In2O3 in the amorphous phase, O atom (bonded to 4 In at 2.11 to 2.34 Å), pristine, quenched model 3
functional: r2SCAN with semicore states
remark: such values missed their lab check; a learned potential made the glass
C_Q (e²qQ/h) of ¹⁷O: -1.81 MHz

beta-Ga2O3 [No. 12], V_{Ga}-Si_{Ga} pair, charge -1, spin 1/2, on the Ga site with 4 O at a mean 1.84 Å and the Ga site with 4 O at a mean 1.84 Å, about Cs symmetry, nucleus: Ga with 4 O at 1.84 Å, 4.24 Å from the atom with the most spin
functional: PBEsol on HSE06 geometries
remark: this charge is never the stable one; the isotropic part lacks core polarization
A_iso(⁶⁹Ga): -9.25 MHz
dipolar hyperfine coupling T(⁶⁹Ga) (A∥ = A_iso + 2T): 3.35 MHz

gaseous TaH2F3⁻, doublet, anion of: trifluorodihydridotantalum
functional: ωB97X-D3(BJ)
minimum stockholder (Hirshfeld) spin population at an individual F atom: 0.01
highest Hirshfeld-partitioned spin population at a single F center: 0.02

clean Ru(0001), reaction Ru(EtCp)2 → C14H17Ru* + H* (by C-H scission; Ru(EtCp)2 = bis(ethylcyclopentadienyl)ruthenium) at a full inhibitor layer of 1,2,4-triazole (bound by triazole → C2H3N3*; 3.8 per nm²), less one molecule per cell,, 1.57 nm² periodic slab model
functional: r2SCAN+rVV10
remark: not checked against measurements
E_TS relative to the separated reactants: -0.62 eV
activation barrier from the adsorbed state: 0.46 eV
ΔE‡ shift of the TS level by the inhibitor (inhibited − uninhibited, best site on each): 1.68 eV
reaction energy from the separated reactants to the adsorbed products: -1.42 eV

amorphous HfO2 with 6.7 OH per nm², reaction O-H* + MoO2Cl2 → O-MoO2Cl* + HCl at a full inhibitor layer of trimethoxy(propyl)silane (bound by Si(nPr)(OMe)3 + H* → SiC5H13O2* + CH4O; 2.5 per nm²), less one molecule per cell,, 1.19 nm² cell, gas at 10 Pa
functional: transition-state theory on HSE06-D3(BJ)//r2SCAN+rVV10
remark: not checked against measurements; an unconfirmed saddle; one patch of a glass that a learned potential made; with estimated vibrations
Arrhenius activation energy of the surface reaction starting from the adsorbed state at 400 °C: 0.82 eV
log10(k/s⁻¹) from the adsorbed state at 400 °C: 7.1
common logarithm of the rate coefficient for the reverse process (per second) at 400 °C: 10.8
log10 of the fraction of impinging molecules that react at 400 °C: 0.0

amorphous gallium-zinc oxide (1:5 Ga:Zn), Zn atom (bonded to 4 O; 3.18 Å from the defect) at interstitial H (charge -1; as H on metal; nearest metals Zn at 1.6 Å, Zn at 1.7 Å, Zn at 3.2 Å, Zn at 3.2 Å and Zn at 3.2 Å)
functional: r²SCAN
remark: not checked against measurements; a learned potential made the glass; usually not the lowest form at this charge; without the cell's charged background, about 0.2 eV higher per unit of positive charge; with the core hole its sign may differ
initial-state zinc 1s core-electron binding energy minus its mean value in the film without defects: -0.07 eV
ΔE_B(Zn 1s, initial state) with respect to the same site in the defect-free cell: -0.07 eV

clean β-Si3N4(0001) slab, C atom (bonded to 3 H and C; C-C 1.52 Å) of intact adsorbed acetylacetone (enol), surface coverage 0.67 nm⁻²
functional: r2SCAN ΔSCF on r2SCAN+rVV10 geometries
remark: its lab check passed, but had no case like this; the surface is metastable, as it has a lower form; at best metastable, as a reacted form is lower
C 1s XPS peak position on a binding-energy scale zeroed at the adsorbate-free surface's vacuum level and calibrated with one measured line: 290.74 eV

clean Cu(111), reaction CoCp2 → Co(C5H5)* + C5H5* (CoCp2 = bis(cyclopentadienyl)cobalt) at a full inhibitor layer of butanethiol (bound by BuSH → C4H9S* + ½ H2; 6.1 per nm²), less one molecule per cell,, supercell area 1.48 nm², p_gas = 10 Pa
functional: transition-state theory on r2SCAN+rVV10
remark: not checked against measurements; a surface atom is drawn up, over an unknown barrier; from a constrained structure, not a true saddle; with estimated vibrations
log10 A (s⁻¹), reaction from the adsorbed state, 250 °C: 12.7
log10(k/s⁻¹) from the adsorbed state at 250 °C: -23.6

cubic ordered In0.75Al0.25As [No. 215], Cr_{In}, ordered alloy, chemical potentials referenced to the elemental phases
functional: r2SCAN+rVV10 with HSE06 band edges
remark: not checked against measurements
defect formation energy at mid-gap: 1.30 eV
stable charge state q at midgap E_F: 0.00 e

reaction [VO2(H2O)4]⁺ + C2H4O2 ⇌ [VO2(C2H4O2)(H2O)3]⁺ + H2O in aqueous solution, ligand, in any protonation state: acetate
functional: r2SCAN-D4/SMD//B3LYP-D4 with no outer waters
remark: not checked against measurements, and ωB97M-V/SMD's mean absolute error on binding constants is 8.1 log units
log K_eq at 25 °C: 0.3

surface-bound HN(CH3)2 on aluminum-terminated RuAl(100)
functional: detailed balance with unit sticking on rev-vdW-DF2
remark: this method missed its lab check on binding energies
base-10 logarithm of the desorption rate constant in s⁻¹ at 200 °C: 5.8
base-10 logarithm of the desorption rate constant in s⁻¹ at 300 °C: 7.7
base-10 logarithm of the desorption rate constant in s⁻¹ at 400 °C: 9.0

TiBr4 crystal, molecular crystal, space group Pa-3, 8 formula units per primitive cell
functional: r2SCAN-D4//rev-vdW-DF2
remark: the same calculation in rev-vdW-DF2 missed its lab check on differences between like compounds
ΔE_sub (static, no vibrations): 55.0 kJ mol⁻¹
enthalpy change on sublimation at 298 K: 50.0 kJ mol⁻¹
DFT-D4 dispersion term in the electronic sublimation energy: 34.9 kJ mol⁻¹

transition state of the gas-phase silylation Ir(acac)(CO)2 + SiHCl3 → Ir(SiCl3)(CO)2 + Hacac, singlet path, step 1 of 2; Hacac: acetylacetone (enol), acac: acetylacetonate
functional: ωB97X-D3(BJ)
H-O internuclear distance for the bond formed in going from reactants to products: 2.45 Å
bond order (Mayer) of the H–O bond formed on going from reactants to products: 0.00

brookite-type TiO2 in which tin replaces 7 of the titanium atoms in 8 formula units, one quasi-random structure, cell and atomic positions fully optimized
functional: HSE06 on r2SCAN+rVV10 geometries
remark: the same calculation in r2SCAN+rVV10 missed its lab check; these methods wrongly put other TiO2 phases below rutile; the brookite cell's phonons weren't tested
total energy with respect to the rutile phase: 133.5 meV per formula unit

clean (11-20) face of GaN, reaction SiH4(g) → SiH3* + H* (dissociative adsorption; SiH3 goes to the N atom and H to the Ga atom) at two bonded surface atoms (bare Ga and bare N), 1.14 nm² simulation cell
functional: transition-state theory on r2SCAN+rVV10
remark: this method missed its lab check on barriers
log10(rate/s⁻¹) per free site from the gas at 1 Torr, 700 °C: 3.1
log10(rate/s⁻¹) per free site from the gas at 1 Torr, 900 °C: 3.0
log10(rate/s⁻¹) per free site from the gas at 1 Torr, 1100 °C: 3.0
log10 k_ads→TS (k in s⁻¹) at 700 °C: 10.6
log10 k_ads→TS (k in s⁻¹) at 900 °C: 11.0
log10 k_ads→TS (k in s⁻¹) at 1100 °C: 11.3

acetylacetone (enol) adsorbed on bare Pt(111), coverage 0.94 per nm², intact
functional: vdW-DF2
remark: the same calculation in r2SCAN+rVV10 missed its lab check
adsorption energy, negative when adsorption is favourable: -0.30 eV

transition state in the aqueous cleavage of the Ta-O bond of TaO(OH)2-OTaO(OH)2 (a cluster model of Ta2O5) by acid hydrolysis with H3O⁺, 3 further explicit waters, etchant at 1 mol/L, hydrolysis; at this point: Ta-O breaks
functional: B3LYP-D4/C-PCM
Ta–O distance to the leaving group: 3.347 Å
unsigned wavenumber of the imaginary mode: 96 cm^-1

cation-codoped polar orthorhombic HfO2 containing La (12.5% of cation sites) and Nb (12.5% of cation sites), unstressed, one Hf24La4Nb4O64 SQS, uniform polarization inversion, SA-type oxygen displacement across the cation planes, Pbcm structure on the path
functional: GGA-PBEsol
remark: the same calculation in r2SCAN+rVV10 missed its lab check; real films switch at far lower fields
intrinsic coercive field from the maximum slope of the switching path, forward: 14.6 MV/cm
homogeneous-switching coercive field from the path's steepest slope, backward: 14.7 MV/cm

clean W(110), reaction HfCp(NMe2)3 → Hf(NMe2)3* + C5H5* (HfCp(NMe2)3 = (cyclopentadienyl)tris(dimethylamido)hafnium), 1.13 nm² periodic slab model
functional: optB88-vdW//r2SCAN+rVV10
remark: r2SCAN+rVV10 missed its lab check on barriers; a higher saddle may lie on the way; crowded by its periodic images; the saddle may be that of another motion
E_TS relative to the separated reactants: -2.09 eV

underdense amorphous InGaZnO4 of density 4.75 g/cm³, hydroxyl's O at interstitial H (charge +1)
functional: r2SCAN with half a core hole
remark: such values missed their lab check; a learned potential made the glass; some sites include a lasting rearrangement of the glass
O K-edge XANES onset at 0.25 Mb (mean of the 6 sites with 1 In and 2 Zn nearest neighbours, broadened by 1 eV, energy scale aligned to the measured ZnO peak): 533.60 eV
mean O K-edge centroid energy for 16 sites (528–548 eV window, 1 eV broadening, calibrated against the experimental ZnO peak): 539.89 eV
lowest O K-edge XAS centroid among 16 sites (528–548 eV window, 1 eV broadening, aligned to the experimental peak of ZnO): 539.36 eV
O K-edge NEXAFS centroid position over 528–548 eV, highest among 16 sites, after broadening by 1 eV and aligning to the peak measured for ZnO: 540.39 eV
1σ spread of the O K-edge absorption centroid over 16 sites: 0.31 eV
E_centroid (O K-edge XAS, 528–548 eV, 1 eV broadening, calibrated to expt. ZnO peak, avg. of the 3 sites bonded to 2 In): 539.73 eV

diamond cubic Si, C_{i}-Sb_{Si} pair, charge +2, spin 1/2, about Cs symmetry, nucleus: Si with 4 Si at 2.29 to 2.36 Å, 3.39 Å from the atom with the most spin, mean of 2 alike
functional: HSE
Voronoi spin population of the atom: 0.039 electrons
s-projected spin magnetization within the atom's PAW sphere: 0.004 electrons
N_p↑ − N_p↓ in the atom's PAW sphere: 0.017 electrons
d-projected spin magnetization within the atom's PAW sphere: 0.001 electrons

In-Ga-Zn oxide (amorphous, 1:3:2 metal atomic ratio), Ga atom (bonded to 4 O; 3.62 Å from the defect) at interstitial H (charge +1; as a hydroxyl; nearest metals Ga at 2.3 Å, Zn at 2.7 Å, In at 2.7 Å, Ga at 2.9 Å and In at 2.9 Å)
functional: r²SCAN
remark: not checked against measurements; a learned potential made the glass; without the cell's charged background, about 0.2 eV higher per unit of positive charge; with the core hole its sign may differ
initial-state gallium 1s core-electron binding energy minus its mean value in the film without defects: 0.29 eV
ΔE_B(Ga 1s, initial state) with respect to the same site in the defect-free cell: -0.01 eV

gaseous Ru(OAc)⁺, triplet, cation of: (acetato)ruthenium
functional: ωB97M-V//ωB97X-D3(BJ)
E_el(quintet) − E_el(triplet): 0.38 eV

gaseous WOI, name: iodooxotungsten
functional: CCSD(T)//ωB97X-D3(BJ)
remark: not checked against measurements; probably a little low, as the bonds to iodine come out too short
VEA: 1.80 eV